Q: What does r²SCAN give for Sc3Al (P63/mmc)?
A: The mean energy of a set of vacancies is 1.78 eV.

Q: What does r²SCAN give for MnRuSn₄ (I422) (remark: the magnetic order is undecided)?
A: The largest atomic moment is 3.55 μB, the magnetisation is 0.00 T, the size of the spin polarisation at Fermi level is 0.00 % and the lead of parallel spins over the best other order is -1 meV per magnetic atom.

Task: estimate the r²SCAN result for Mg₄Ir₇Ge₆ (Im3̄m).
Answer: formation energy -0.5 eV per atom

Task: estimate the r²SCAN result for the (101) face of PmAlSi (I4₁md).
Answer: surface energy 1.3 J/m²